Computed values

Task: estimate the r2SCAN+rVV10 result for orthorhombic Ba4SbS2 (Cmcm).
Answer: mean Ba Bader volume 32.1 Å3, mean Sb Bader volume 60.2 Å3 and mean S Bader volume 37.9 Å3